Computed values

| formula | space group | functional | result |
|---|---|---|---|
| Cs$_{3}$Re$_{3}$S$_{4}$I$_{4}$ | Fm$\bar{3}$m | r2SCAN shifted to the HSE06 gap + SOC | long-wavelength refractive index 2.26; high-frequency dielectric constant ε$_{∞}$ 5.09; refractive index at a wavelength of 589 nm 2.40; Abbe value 10; direct absorption onset at α = 1 μm⁻¹ 3.07 eV; calculated E$_{onset}$ − E$_{g}$ 0.10 eV |
| TlAtCl$_{4}$ | Fddd | r2SCAN+rVV10 shifted to the HSE06 gap | long-wavelength refractive index 2.08; high-frequency dielectric constant ε$_{∞}$ 4.34; refractive index at a wavelength of 589 nm 2.19; double refraction at long wavelengths 0.476; birefringence Δn at 589 nm 0.567; Abbe value 13 |